Computed values

K2La3Co8Ge8 (space group #139) by r2SCAN+rVV10 -> maximum local magnetic moment 1.29 μB, μ0M 0.00 T, spin polarization ratio at the Fermi energy (absolute value) 0.00 %, energy of the lowest non-ferromagnetic order relative to the ferromagnetic state -34 meV per magnetic atom
TiAg2Au (space group P2/m) by r2SCAN -> maximum local magnetic moment 0.99 μB, μ0M 0.00 T, spin polarization ratio at the Fermi energy (absolute value) 0.00 %, energy of the lowest non-ferromagnetic order relative to the ferromagnetic state -6.3 meV per magnetic atom
ThPaSe4 (space group #10) by r2SCAN+D4 -> maximum local magnetic moment 0.97 μB, μ0M 0.00 T, energy of the lowest non-ferromagnetic order relative to the ferromagnetic state -177 meV per magnetic atom
Mg24Zn4CrV3O32 (space group I4/mmm) by r2SCANh (remark: the magnetic order is undecided) -> maximum local magnetic moment 3.14 μB, μ0M 0.02 T, energy of the lowest non-ferromagnetic order relative to the ferromagnetic state -57 meV per magnetic atom